formula & symmetry & case & method & remark & result \\
\hline
AlCuPdRh & F$\bar{4}$3m, No. 216 & pressurized to 12 GPa & HSE06 & - & density of states within about 0.2 eV of the Fermi level 0.159 states/eV per atom; mean Fermi velocity 10.20 10⁵ m/s \\
In4NP3 & R3m & +3% biaxial strain in the (0001) plane & PBEsol & doubtful: the average over energy may be far from the value at the Fermi level itself, and can even change the other way & density of states within about 0.2 eV of the Fermi level 0.057 states/eV per atom \\
AuCu$_{2}$ & Immm, No. 71 & at the lattice parameters of Pd$_{2}$Au & LDA & - & density of states within about 0.2 eV of the Fermi level 0.312 states/eV per atom; mean Fermi velocity 9.540 10⁵ m/s \\
Al$_{3}$Rh$_{2}$Nb & P4/mmm, No. 123 & - & optPBE-vdW & - & density of states within about 0.2 eV of the Fermi level 0.398 states/eV per atom \\
monoclinic WP$_{2}$ & - & [100] axis strained uniaxially by -3% & SG4 & - & density of states within about 0.2 eV of the Fermi level 0.261 states/eV per atom; energy relative to the unstrained cell 17.92 meV/atom; uniaxial stress, positive in tension -13.53 GPa \\
NiSi & P4/nmm, No. 129 & - & WC & - & density of states within about 0.2 eV of the Fermi level 0.289 states/eV per atom; mean Fermi velocity 5.758 10⁵ m/s \\
TiV3 & P4/mmm & on the lattice of TiNb3 & r²SCAN & doubtful & density of states within about 0.2 eV of the Fermi level 1.157 states/eV per atom; mean Fermi velocity 2.188 10⁵ m/s; spin polarisation near the Fermi level -42.61 %; largest spin moment on one atom 2.240 μB \\
Pd$_{3}$Sc$_{2}$Y & P4/mmm, No. 123 & - & HSE06 & - & density of states within about 0.2 eV of the Fermi level 0.529 states/eV per atom \\
PtFrF$_{6}$ & R$\bar{3}$m, No. 166 & (0001) in-plane biaxial strain of -1% & r²SCAN-L & - & density of states within about 0.2 eV of the Fermi level 1.509 states/eV per atom; energy relative to the unstrained cell 0.656 meV/atom; mean in-plane stress, positive in tension -0.245 GPa \\
CuCo$_{3}$NbTa & R3m, No. 160 & (0001) in-plane biaxial strain of +1.5% & PBEsol & - & density of states within about 0.2 eV of the Fermi level 1.160 states/eV per atom; energy relative to the unstrained cell 7.695 meV/atom; mean in-plane stress, positive in tension 6.500 GPa \\
TiAl2Si2 & P-3m1 & on the lattice of ScAl2Si2 & HSE06 & - & density of states within about 0.2 eV of the Fermi level 0.350 states/eV per atom \\
CoNbTa & Fmmm, No. 69 & - & LDA & - & density of states within about 0.2 eV of the Fermi level 0.879 states/eV per atom \\
PuCl3 & P63/m & +4.5% biaxial strain in the (0001) plane & BLYP+U & doubtful & density of states within about 0.2 eV of the Fermi level 1.145 states/eV per atom; spin polarisation near the Fermi level 100 % \\
ZnCoCa$_{2}$O$_{2}$Se$_{2}$ & P3m1, No. 156 & - & PBEsol & not the ground state & density of states within about 0.2 eV of the Fermi level 0.293 states/eV per atom; spin polarisation near the Fermi level -64.32 %; shear modulus (Hill average) 30.78 GPa; Young's modulus (Hill average) 80.34 GPa; elastic constant C11 120.8 GPa; elastic constant C12 55.90 GPa \\
AgPd$_{4}$Y & F$\bar{4}$3m, No. 216 & - & MS2 & - & density of states within about 0.2 eV of the Fermi level 0.724 states/eV per atom \\
W$_{4}$ZrSc & F$\bar{4}$3m, No. 216 & -2.25% (111) biaxial strain, out-of-plane dimension fixed & HSE06 & - & density of states within about 0.2 eV of the Fermi level 0.517 states/eV per atom; energy relative to the unstrained cell 29.90 meV/atom; mean in-plane stress, positive in tension -12.39 GPa \\
AuAgS$_{2}$ & C2/m, No. 12 & [100] axis strained uniaxially by +2% & r²SCAN-L & - & density of states within about 0.2 eV of the Fermi level 0.093 states/eV per atom \\
Zr$_{3}$C & Immm, No. 71 & at the lattice parameters of Ti$_{3}$C & SCAN+rVV10 & - & density of states within about 0.2 eV of the Fermi level 0.780 states/eV per atom; mean Fermi velocity 3.770 10⁵ m/s \\
NiYB$_{2}$ & Amm2, No. 38 & pressurized to 4 GPa & rev-vdW-DF2 & - & density of states within about 0.2 eV of the Fermi level 0.668 states/eV per atom; mean Fermi velocity 2.618 10⁵ m/s \\
Ir$_{2}$RhTa & P4/mmm, No. 123 & at the lattice parameters of TaRhNi$_{2}$ & HSE06 & - & density of states within about 0.2 eV of the Fermi level 0.223 states/eV per atom; mean Fermi velocity 8.979 10⁵ m/s \\
hexagonal HfB$_{2}$ & - & [11$\bar{2}$0] axis strained uniaxially by +1.5% & TPSS & - & density of states within about 0.2 eV of the Fermi level 0.096 states/eV per atom; energy relative to the unstrained cell 3.843 meV/atom; uniaxial stress, positive in tension 8.381 GPa \\
NiCo$_{2}$Ge$_{2}$ & R3m, No. 160 & [11$\bar{2}$0] axis strained uniaxially by +0.8% & PBEsol & - & density of states within about 0.2 eV of the Fermi level 0.505 states/eV per atom; energy relative to the unstrained cell 0.394 meV/atom; uniaxial stress, positive in tension 1.271 GPa \\
Ru$_{6}$VW & P$\bar{6}$m2, No. 187 & - & HSE06 & - & density of states within about 0.2 eV of the Fermi level 1.002 states/eV per atom \\
Al$_{2}$AuZr & P4/mmm, No. 123 & - & PBEsol & - & density of states within about 0.2 eV of the Fermi level 0.397 states/eV per atom; mean Fermi velocity 6.104 10⁵ m/s; shear modulus (Hill average) 68.62 GPa; Young's modulus (Hill average) 174.9 GPa; elastic constant C11 209.5 GPa; elastic constant C12 103.2 GPa \\